Computed values

According to HSE06 hybrid DFT, a silver interstitial defect (Ag_i) in 4H-CSi (4H stacking, Q = 0 e, electron spin 1/2, symmetry ≈ Cs) (remark: this charge is never the stable one) has a sum of Ag atomic spin populations of 0.02 electrons, a sum of C atomic spin populations of 0.40 electrons and a sum of Si atomic spin populations of 0.59 electrons.
According to r2SCAN meta-GGA, cleavage on the (10-10) plane of Sc (P63/mmc) (interlayer spacing 1.92 Å at the cleavage plane) (remark: a lower, probably false magnetic state was set aside) has a traction at a rigid opening displacement of 0.15 Å of 4.67 GPa, a traction at a rigid opening displacement of 0.3 Å of 7.70 GPa, a traction at a rigid opening displacement of 0.45 Å of 9.55 GPa, a traction at a rigid opening displacement of 0.6 Å of 10.8 GPa, a traction at a rigid opening displacement of 0.8 Å of 11.8 GPa and a traction at a rigid opening displacement of 0.98 Å of 12.1 GPa.
According to r²SCAN with HSE06 band edges, a molybdenum interstitial defect (Mo_i) in monoclinic HfO2 (under the most favourable growth conditions for the dopant, Δμ_Mo = 0 eV relative to the elemental phase) (remark: a lower state may be missing; not checked against measurements) has a charge-state -1 formation energy (EF at the VB maximum) of 11.16 eV and a charge-state -2 formation energy (EF at the VB maximum) of 16.39 eV.
According to transition-state theory on RPBE//r²SCAN+rVV10, the etch step (*GeH)(*Si)2Si(OH) + H2O(g) + H2O(g) → (*GeH)(*Si)Si(OH)2 + *SiH + H2O(g) (H2O breaking the Si-Si back bond, with a second H2O as the proton's relay) on Si0.5Ge0.5(100) with coadsorbed OH (on every dimer Si) and H (on every dimer Ge) in an alternating-side pattern along the row (silicon atom with starting bonds of 1.66 Å to oxygen, 2.35 and 2.36 Å to silicon and 2.47 Å to germanium, losing the 2.36 Å bond, 1.22 nm² simulation cell) (remark: r2SCAN+rVV10 missed its lab check on barriers; one random arrangement of the alloy) has a log base 10 of the per-second reaction rate constant of the adsorbed species at 25 °C of -22.4, a log base 10 of the per-second reaction rate constant of the adsorbed species at 250 °C of -8.3 and a log base 10 of the per-second reaction rate constant of the adsorbed species at 600 °C of -0.8.
According to r²SCAN ΔSCF, the metal atom (of those within 4 Å) whose 1s level changes most at an O vacancy (charge +2) in amorphous In-Ga-Zn oxide (In:Ga:Zn = 1:3:6) (remark: not checked against measurements; a learned potential made the glass; without the cell's charged background, about 0.2 eV higher per unit of positive charge; some sites aren't minima in HSE06; some sites include a lasting rearrangement of the glass) has a Zn 2p XPS binding-energy shift from the element's average in the defect-free film (mean over 24 Zn-occupied sites) of 0.65 eV, a lowest Zn 2p chemical shift from the mean zinc binding energy in the defect-free film (24 sites where the atom is zinc) of -0.58 eV, a maximum ΔEB(Zn 2p) over 24 Zn-occupied sites, referenced to the mean for Zn in the defect-free film of 1.35 eV, a Zn 2p core-level shift (CLS) averaged over the 17 sites with 3 O as bonded neighbours and referenced to the mean Zn binding energy in the defect-free film of 0.82 eV and a Zn 2p core-level shift (CLS) averaged over the 7 sites with 4 O as bonded neighbours and referenced to the mean Zn binding energy in the defect-free film of 0.25 eV.
At the HSE06 on r²SCAN geometries level, a Zn atom (bonded to 4 O; 3.09 Å from the defect) at an O vacancy holding one H (charge +1; as H on metal; the missing O was bonded to 2 Ga and 1 Zn; nearest metals Ga at 1.8 Å, Zn at 2.2 Å, Ga at 2.9 Å, Zn at 3.1 Å and Zn at 3.2 Å) in amorphous In-Ga-Zn oxide (In:Ga:Zn = 1:1:2) (remark: such values missed their lab check; a learned potential made the glass; includes a lasting rearrangement of the glass) shows a nuclear quadrupole coupling constant C_Q of ⁶⁷Zn of -16.5 MHz.
According to RPBE//rev-vdW-DF2, the reaction Al(hfac)(CH3)2* → Al(CH3)2* + hfac* on Al/Cu-terminated η2-CuAl(001) (axes b < c < a) (hfac: hexafluoroacetylacetonate) (remark: the path may rise further; a lower path, on which other bonds change too, may exist; only an estimate, as no saddle converged) has an activation energy from the adsorbed reactant of 1.15 eV and an apparent activation barrier, referenced to the gas-phase reactant of 0.46 eV.
At the PBE0-D3(BJ)/SMD//B3LYP-D4 with no outer waters level, the aqueous equilibrium [Cd(SO4)(H2O)5] + SO4²⁻ ⇌ [Cd(SO4)2(H2O)4]²⁻ + H2O (ligand, in any protonation state: sulfate) (remark: the same calculation in ωB97M-V/SMD missed its lab check; the method's mean absolute error on like measurements is 10.0 log units) shows a log10 of the association constant at 25 °C of 7.3.
At the r²SCAN+rVV10//rev-vdW-DF2 level, CCCH2CHC(O)O* + O* -> CCCH2CC(O)O* + OH* on Ir (100) (remark: not checked against measurements) shows a surface reaction energy ΔE, each adsorbate in its own cell of -0.25 eV.
At the HSE06 on r²SCAN geometries level, an O atom (bonded to 2 In and 1 Ga at 1.82 to 2.22 Å) in amorphous indium gallium zinc oxide with an atomic ratio of In:Ga:Zn = 3:2:1 (defect-free quenched configuration #6) (remark: such values missed their lab check; a learned potential made the glass) shows a nuclear quadrupole coupling constant C_Q of ¹⁷O of 5.85 MHz.
At the DFT (PBEsol) level, bromine diffusing interstitially in CuAu-I ordered As2GaIn (P-4m2) (an ordered alloy, path: the lowest for long-range travel within one plane, charge +1) (remark: a rival form or path lies close; not checked against measurements) shows a lowest principal component of the activation elastic dipole tensor, transition state minus the orientation average of the ground state (positive if the crystal expands) of -5.6 eV, an intermediate principal value of the saddle-point elastic dipole tensor relative to the orientation-averaged ground state (positive = expansive) of -2.1 eV and a highest principal value of the activation elastic dipole tensor (saddle point minus orientation-averaged ground state, positive for expansion) of 9.6 eV.
According to DFT (PBEsol), the band of the bend of OH bonded to Hf and Si (the lower in wavenumber of 2 such; one mode per cell) at the reacting site before the step Hf-O-H* + ZnEt2 → Hf-O-ZnEt* + C2H6 (earlier: HfCl4 binds at O-H and loses Cl as HCl, then H2O replaces the grafted group's Cl with OH, releasing HCl (three times)) on α-cristobalite SiO2(101) with 4.9 single silanols per nm² (1.6 nm² cell) (remark: not checked against measurements; less sure, as it couples to atoms that were held) has an out-of-plane IR intensity per cell of 24 km/mol.